Computed values

At the r2SCAN+rVV10 level, wurtzite Zn0.67Mg0.33O:Ga with 8.33% cation-site substitution and 4.17% of cation sites vacant for charge compensation (fully relaxed, single Zn26Mg16Ga4O48 SQS) (remark: not checked against measurements) shows a static permittivity perpendicular to c (at fixed strain) of 7.40 and a static permittivity along c (at fixed strain) of 9.17.
According to r²SCAN, iron-doped wurtzite GaN (4.17% of cation sites) (fully relaxed, single Ga46Fe2N48 SQS) (remark: not checked against measurements) has a static permittivity perpendicular to c (at fixed strain) of 9.85 and a static permittivity along c (at fixed strain) of 10.91.
At the GGA-PBEsol level, wurtzite Zn0.67Mg0.33O with Ga on 4.17% of the cation sites and compensating vacancies on 2.08% of the cation sites (stress-free, one quasi-random Zn29Mg16Ga2O48 cell) (remark: not checked against measurements) shows a static permittivity perpendicular to c (at fixed strain) of 8.04 and a static permittivity along c (at fixed strain) of 9.37.
According to HSE, (Na, Y)-codoped w-ZnO with Na on 16.7% and Y on 16.7% of cation sites (fully relaxed, single Zn32Na8Y8O48 SQS) (remark: not checked against measurements) has a static permittivity perpendicular to c (at fixed strain) of 9.87 and a static permittivity along c (at fixed strain) of 13.90.
According to r2SCAN+rVV10, magnesium-doped wurtzite ZnS (41.7% of cation sites) (fully relaxed, single Zn28Mg20S48 SQS) (remark: not checked against measurements) has a static permittivity perpendicular to c (at fixed strain) of 7.37, a static permittivity along c (at fixed strain) of 7.82, an optical permittivity perpendicular to c of 4.66 and an optical permittivity along c of 4.75.
At the HSE level, magnesium-doped wurtzite ZnS (50% of cation sites) (fully relaxed, single Zn24Mg24S48 SQS) (remark: not checked against measurements) shows a static permittivity perpendicular to c (at fixed strain) of 7.20, a static permittivity along c (at fixed strain) of 7.70, an optical permittivity perpendicular to c of 4.35 and an optical permittivity along c of 4.43.
According to r2SCAN+rVV10, (Ca, Zr)-codoped w-GaN with Ca on 16.7% and Zr on 16.7% of cation sites ((0001) film, ε_xx = ε_yy = 0%, single SQS cell (Ga32Ca8Zr8N48)) (remark: not checked against measurements) has a static permittivity perpendicular to c (at fixed strain) of 11.59 and a static permittivity along c (at fixed strain) of 14.35.
According to LDA, wurtzite ZnO:Y with 4.17% cation-site substitution and 2.08% of cation sites vacant for charge compensation (fully relaxed, single Zn45Y2O48 SQS) (remark: not checked against measurements) has a static permittivity perpendicular to c (at fixed strain) of 9.91 and a static permittivity along c (at fixed strain) of 10.64.
According to r2SCAN+rVV10, lutetium-doped wurtzite GaN (33.3% of cation sites) ((0001) film, ε_xx = ε_yy = +2%, single SQS cell (Ga32Lu16N48)) (remark: not checked against measurements) has a static permittivity perpendicular to c (at fixed strain) of 10.99 and a static permittivity along c (at fixed strain) of 14.48.